{"formula": "bromine-doped 2H-WS₂ (P63/mmc) at a doping level of 7.7×10²⁰ atoms/cm³ (2.08% S-site substitution)", "case": "layered bulk, neutral dopants in a periodic supercell, undoped r2SCAN+rVV10 lattice parameters, without SOC", "xc": "r2SCAN on r2SCAN+rVV10 geometries", "remark": "not checked against measurements; its carriers are neither clearly free nor bound", "electron–dopant scattering potential (rms matrix element × cell volume) for states 0.66 Å⁻¹ apart and 0.00 eV from the band edge [eV Å³]": 52}
{"formula": "SnO2 (P42/mnm) with Ge on 4.17% of the Sn sites (1.1×10²¹ cm⁻³)", "case": "periodic array of neutral dopants, at the undoped r2SCAN lattice, no spin-orbit coupling", "xc": "r2SCAN", "remark": "not checked against measurements", "electron–dopant scattering potential (rms matrix element × cell volume) for states 0.65 Å⁻¹ apart and 1.50 eV from the band edge [eV Å³]": 5}
{"formula": "Al-doped InGaZnO₄ (R3m, 25% of In sites substituted, 3.1×10²¹ cm⁻³)", "case": "crystal with separate Ga and Zn layers, neutral dopants in a periodic supercell, undoped r2SCAN lattice parameters, without SOC", "xc": "HSE06 on r2SCAN geometries", "remark": "not checked against measurements", "electron–dopant scattering potential (rms matrix element × cell volume) for states 1.12 Å⁻¹ apart and 2.69 eV from the band edge [eV Å³]": 20}